C on O's site next to Ti on Hf's site in HfO2 in Pca21 (charge -1, spin 1/2, on the O site with 3 Hf at a mean 2.10 Å, about C1 symmetry, nucleus: Ti with 1 C at 1.89 Å and 6 O at 2.07 to 2.38 Å, part of the defect, 1.89 Å from the atom with the most spin) was studied in r2SCAN on HSE06 geometries (remark: transition-metal guests' couplings missed their lab check; this charge is never the stable one; much of the isotropic part may be the PAW potential's error; the electron may be partly the host's own; the orbital term is left out, and may be large; in a test radical the isotropic part was over 25% off the all-electron value), where its A_iso(⁴⁷Ti) equals -1.27 MHz.
Within rev-vdW-DF2, CHC(O)CHC(CH)O* + O* -> CHC(O)CC(CH)O* + OH* on Ir (100) is found to have a TS C···H distance (bond cleavage) of 1.54 Å, a H-O bond length in the transition state (forming bond) of 1.21 Å, an imaginary frequency of the transition state (magnitude, rigid slab) of 1467 cm-1, a Q_ads^TS (Bader, net) of -1.71 e and a zero-point energy correction to the forward activation energy of -0.16 eV.
Substitutional aluminum on the zirconium site complexed with substitutional fluorine on the oxygen site (Al_Zr–F_O) in HZO in Pc (polar orthorhombic phase, Hf and Zr in alternate (001) planes, charge -1, spin 1/2, on the O site with 1 Hf and 2 Zr at a mean 2.11 Å, about C1 symmetry, nucleus: Hf with 7 O at 2.05 to 2.28 Å, 3.29 Å from the atom with the most spin) was studied in DD-PBE0 on HSE06 geometries, where its site spin magnetisation (Voronoi-cell integration) equals 0.107 electrons.
A surface Co atom (bonded to 9 Co, and to O of the adsorbate; 0.1 Å above the adsorbate-free surface's top heavy atom; one of 2 alike) beside intact adsorbed acetone on clean (0001) surface of cobalt (coverage 1.19 per nm²) was studied in r2SCAN on r2SCAN+rVV10 geometries, where its Co Bader charge (ground state) equals 0.17 e, its Bader charge on core-ionised Co, counting the hole's positive charge equals 0.04 e, its m_spin at the Co site (ground state) equals 1.91 μB and its local spin moment of Co in the presence of the core hole equals 0.57 μB.
the gas-phase reaction Hf(MeCp)2(CH3)2 + cyclo[OSiH2OSiH2OSiH2] → Hf(OSiH2OSiH2OSiH2(cyclo[C(CH3)CHCHCHCH]))(MeCp)(CH3)2 (second reactant: a molecular model of a siloxane ring of three Si; surface modeled: silica) was studied in ωB97M-V//ωB97X-D3(BJ) (remark: not checked against measurements; another of the model's groups binds in the highest saddle, which may lie too low), where its enthalpic barrier at 298 K from infinitely separated reactants along the singlet reaction path equals 179.8 kJ/mol.
the pre-reactive complex for the protonolysis reaction AlCl2F + HF → AlClF2 + HCl in the gas phase (singlet) was studied in r2SCAN-D4//ωB97X-D3(BJ) (remark: not checked against measurements), where its H(298 K) − ΣH(free reactants, 298 K) equals -64.1 kJ/mol.
Within HSE06 on r2SCAN+rVV10 geometries, Ti-substituted Pca2₁ Hf0.75Zr0.25O2, 6.25% of cation sites (stress-free, one quasi-random Hf23Zr7Ti2O64 cell) (remark: not checked against measurements) is found to have a calculated electronic band gap (counting any defect levels) of 4.66 eV.
Within HSE06 on r2SCAN geometries, an O atom (bonded to 2 In and 1 Ga; to 3 In and 1 Ga without the defect; 3.10 Å from the defect) at interstitial H (charge -1; as H on metal; nearest metals In at 1.8 Å, In at 2.8 Å, Zn at 2.9 Å, Ga at 3.2 Å and In at 3.2 Å) in amorphous indium gallium zinc oxide with an atomic ratio of In:Ga:Zn = 10:1:1 (remark: such values missed their lab check; a learned potential made the glass; usually not the lowest form at this charge; includes a lasting rearrangement of the glass) is found to have an oxygen-17 quadrupolar coupling C_Q of 4.04 MHz.
Within r2SCAN, an O vacancy near the interface of amorphous La2O3 on amorphous HfO2 (2.3 Å into the amorphous La2O3 from interface 1, at a site bonded to 4 La, Fermi level at the VBM of amorphous La2O3, against O2 molecules) (remark: one site in one model; a lower electronic state wasn't relaxed; not checked against measurements) is found to have an E_form(q = 0) of 6.13 eV.
hydrogen at an interstitial site near the junction of orthorhombic-phase Hf0.5Zr0.5O2(100) and amorphous Al2O3 (5.4 Å into the amorphous Al2O3 from interface 2, bonded to 1 O at charge +1, bonded to 2 Al at charge -1, Fermi level at the VBM of orthorhombic Hf0.5Zr0.5O2, against H2 molecules) was studied in HISS (remark: one site in one model; not checked against measurements), where its E_form(q = +1) equals -3.60 eV and its E_form(q = 0) equals 2.67 eV.
The etch step *NH2 + *NH → *N + NH3(g) (NH3 forming from NH2 and a neighbouring NH; once the site has reacted with 3 HF) on bare ZrN(100) (1.36 nm² cell) was studied in RPBE//r2SCAN+rVV10 (remark: not checked against measurements; its electronic state is in doubt; other bonds change too; the initial surface may have a lower form), where its reaction energy (to separated products), optimal site found equals 0.24 eV.
Within r2SCAN, an O atom (bonded to 4 Zn at 1.94 to 1.99 Å) in amorphous Ga-Zn oxide (Ga:Zn = 1:5) (defect-free, quenched sample 7) (remark: such values missed their lab check; a learned potential made the glass) is found to have an oxygen-17 quadrupolar coupling C_Q of 2.11 MHz and an asymmetry parameter η of the electric field gradient tensor of 0.65.